{"formula": "trigonal SnRe3S6Se2", "sg": "P3m1, No. 156", "xc": "r²SCAN+D3(BJ)-ATM+SOC", "DOS near EF (about ±0.4 eV) [states/eV per atom]": 0.477}
{"formula": "trigonal TiVInC (titanium vanadium indium carbide)", "sg": "P-3m1, No. 164", "xc": "HSE06", "remark": "doubtful: it includes the strain energy of another functional's geometry", "E_f [eV/atom]": -0.63}
{"formula": "TaNbGe", "sg": "Fmmm", "xc": "HSE06", "DOS near EF (about ±0.2 eV) [states/eV per atom]": 0.479}
{"formula": "monoclinic NbWTe4 (niobium tungsten telluride)", "sg": "P2/m, No. 10", "xc": "rVV10", "lowest optical phonon frequency at Γ (imaginary shown as negative) [cm⁻¹]": -57.80}